Formula  Space group  Case  Method  Remark  Calculated band gap [eV]  expt.
HfS$_2$Se$_4$Sn$_2$  Cm, #8  +0.8% uniaxial deformation along [010]  HSE06+D3  -  1.26  -
PdIn  Pm-3m  -  GW (G₀W₀@PBE)  -  0.00  band gap 0 eV (B2, a metal, no gap)
Cr$_2$W$_5$  C2/m, #12  -  AM05  -  0.00  -
W2SO5  P4mm  -  TM  doubtful: it relaxed to a cell whose proportions differ from the given one's by over 8%  0.56  -